Simulation summary

r²SCAN run on Al3Au5CuZr3 (No. 44) finished: volume = 17.5 Å³/atom
PET-OMat-S (machine-learned potential) run on Ga5CuZr (No. 123) finished: formation energy from the elements = -0.26 eV per atom